{"formula": "Pb3GeSSe2Te", "case": "2D slab, +1.5% uniaxial strain along a shortest lattice vector", "xc": "GGA-PBEsol", "remark": "doubtful", "electron affinity [eV]": 3.7}
{"formula": "germanium(II) telluride", "case": "2D slab, +1% biaxial strain in its plane", "xc": "rSCAN", "electron affinity [eV]": 3.5}
{"formula": "Sb6STe8", "case": "2D slab, +1.6% biaxial strain in its plane", "xc": "GGA-PBEsol", "electron affinity [eV]": 4.6}
{"formula": "WMoS2Te2", "case": "2D slab", "xc": "rev-vdW-DF2", "electron affinity [eV]": 3.9}
{"formula": "WSSe", "case": "2D slab", "xc": "r²SCAN", "remark": "doubtful", "electron affinity [eV]": 4.2}
{"formula": "Bi2InSb3Se9", "case": "2D slab", "xc": "GGA-PBEsol", "remark": "doubtful", "electron affinity [eV]": 4.8}
{"formula": "Sn2SSe", "case": "2D slab", "xc": "HSE", "electron affinity [eV]": 3.1}
{"formula": "PbTiCl3I3", "case": "2D slab, +1.6% biaxial strain in its plane", "xc": "WC", "remark": "doubtful", "electron affinity [eV]": 5.1}
{"formula": "SnSb2Te4", "case": "2D slab", "xc": "GGA-PBEsol", "electron affinity [eV]": 4.3}
{"formula": "MoSeTe", "case": "sheet, +2.4% biaxial strain in its plane", "xc": "r²SCAN", "remark": "doubtful", "electron affinity [eV]": 4.7}
{"formula": "W2S3Se", "case": "sheet, +3% uniaxial strain along a shortest lattice vector", "xc": "GGA-PBE", "remark": "doubtful", "electron affinity [eV]": 3.6}
{"formula": "indium(II) sulfide", "case": "2D slab", "xc": "GGA-PBEsol", "electron affinity [eV]": 4.5}
{"formula": "HfSn2S5Se", "case": "2D slab, +1.5% biaxial strain in its plane", "xc": "GGA-PBEsol", "remark": "doubtful", "electron affinity [eV]": 5.7}
{"formula": "diantimony tritelluride", "case": "2D slab", "xc": "SCAN", "electron affinity [eV]": 4.3}
{"formula": "InGe2SbS5", "case": "2D slab", "xc": "HSE06@PBE", "remark": "doubtful", "electron affinity [eV]": 4.4}
{"formula": "AsSbSeTe2", "case": "2D slab", "xc": "rSCAN", "electron affinity [eV]": 4.3}